Simulation summary

r²SCAN gives a two-dimensional (2D) nanosheet of GeBi2Te4 (remark: doubtful) an electron affinity of 4.11 eV.

PBE+D3 predicts that a two-dimensional (2D) nanosheet of bismuth selenide (Bi2Se3) (double layer, interlayer rotation 180°, Se–Se eclipsed across the interface) has an electron affinity of 5.09 eV.

revPBE+D3(BJ) predicts that a two-dimensional (2D) nanosheet of bismuth sulfide (Bi2S3) (bilayer, parallel stacking, S over Bi) has an electron affinity of 5.13 eV.

HSE06@PBE gives a two-dimensional (2D) nanosheet of ordered InSe0.5S0.5 (2L, θ = 180°, Se atop In) (remark: doubtful) an electron affinity of 4.64 eV.

LAK predicts that a two-dimensional (2D) nanosheet of tungsten disulfide (WS2) (2L, θ = 180°, S atop W) has an electron affinity of 3.88 eV.

PW91 predicts that a two-dimensional (2D) nanosheet of tungsten diselenide (WSe2) (double layer, 180° relative rotation, Se facing a hollow of the other layer) has an electron affinity of 3.58 eV.

HSEsol predicts that a two-dimensional (2D) nanosheet of BiSbSe2Te (remark: doubtful) has an electron affinity of 4.69 eV.

PBE+D3(BJ) gives a sheet of InS (two layers, parallel, S over a hollow) an electron affinity of 4.70 eV.

SCAN predicts that a two-dimensional (2D) nanosheet of InBiSeTe2 (remark: doubtful) has an electron affinity of 4.91 eV.

PBE+D3 gives a two-dimensional (2D) nanosheet of ZnSnSe2 (double layer, interlayer rotation 180°, Se–Se eclipsed across the interface) (remark: doubtful) an electron affinity of 5.62 eV.

HSE03 predicts that a two-dimensional (2D) nanosheet of WSeTe (2L, θ = 180°, Se atop Te) (remark: doubtful) has an electron affinity of 3.20 eV.

PBEsol+D3(BJ)+SOC predicts that a two-dimensional (2D) nanosheet of copper(I) iodide (CuI) has an electron affinity of 2.69 eV.

PBEsol+D3 gives a two-dimensional (2D) nanosheet of ZnSnTe2 (remark: doubtful) an electron affinity of 4.66 eV.

PBE0@PBE predicts that a two-dimensional (2D) nanosheet of tungsten dioxide (WO2) (two stacked monolayers, same orientation, oxygen over hollow sites) has an electron affinity of 4.24 eV.

PBE+D3(BJ) gives a two-dimensional (2D) nanosheet of WSTe (bilayer, parallel stacking, S over Te) (remark: doubtful) an electron affinity of 3.01 eV.

r2SCAN+D3(BJ) predicts that a two-dimensional (2D) nanosheet of GaInSeTe (remark: doubtful) has an electron affinity of 3.95 eV.

revPBE+D3(BJ) predicts that a sheet of Zn2PBr (remark: doubtful) has an electron affinity of 3.69 eV.

HSE06 predicts that a sheet of ScBiSe2Te (remark: doubtful) has an electron affinity of 3.90 eV.

PBEsol+D3(BJ) gives a two-dimensional (2D) nanosheet of ordered In0.5Ga0.5Te (double layer, 180° relative rotation, Te facing a hollow of the other layer) (remark: doubtful) an electron affinity of 3.91 eV.

LDA gives a two-dimensional (2D) nanosheet of tin disulfide (SnS2) (bilayer, parallel stacking, S over Sn) an electron affinity of 5.72 eV.

LDA predicts that a two-dimensional (2D) nanosheet of gallium selenide (GaSe) (2L, θ = 180°, Se atop Ga) has an electron affinity of 4.37 eV.

LDA predicts that a two-dimensional (2D) nanosheet of zirconium disulfide (ZrS2) (2L, θ = 180°, S atop Zr) (remark: doubtful) has an electron affinity of 5.86 eV.

optB88-vdW gives a sheet of PbBr2 an electron affinity of 4.34 eV.

PBE+D3(BJ) gives a sheet of SbBiSeTe2 (two layers, parallel, Te over Te) (remark: doubtful) an electron affinity of 4.35 eV.

LDA gives a two-dimensional (2D) nanosheet of gallium telluride (GaTe) (two stacked monolayers, same orientation, tellurium over hollow sites) (remark: doubtful) an electron affinity of 4.30 eV.

rev-vdW-DF2 predicts that a sheet of MoTe2 (two layers, parallel, Te over a hollow) (remark: doubtful) has an electron affinity of 4.02 eV.

LDA gives a two-dimensional (2D) nanosheet of gallium(II) sulfide (GaS) (double layer, 180° relative rotation, S facing a hollow of the other layer) an electron affinity of 4.10 eV.

r2SCAN+rVV10 predicts that a sheet of Bi2Te2S (two layers, turned 180°, Te over Te) has an electron affinity of 4.51 eV.

r2SCAN+D3(BJ) predicts that a two-dimensional (2D) nanosheet of ordered In0.5Ga0.5S (remark: doubtful) has an electron affinity of 4.35 eV.

PBE+D3(BJ) predicts that a sheet of BiSbTe3 (two layers, turned 180°, Te over a deeper Te) has an electron affinity of 4.30 eV.

PBEsol predicts that a two-dimensional (2D) nanosheet of tungsten ditelluride (WTe2) (2L, θ = 180°, Te atop W) has an electron affinity of 3.68 eV.

LDA+SOC predicts that a two-dimensional (2D) nanosheet of WSSe (two stacked monolayers, same orientation, selenium over hollow sites) (remark: doubtful) has an electron affinity of 4.90 eV.